Formula, Symmetry, Method, Calculated widest gap in the density of states around E_F [eV], Calculated E_LUMO − E_HOMO [eV]
spinel ZnGa2O4, #227, vdW-DF-C09, 2.604, 2.604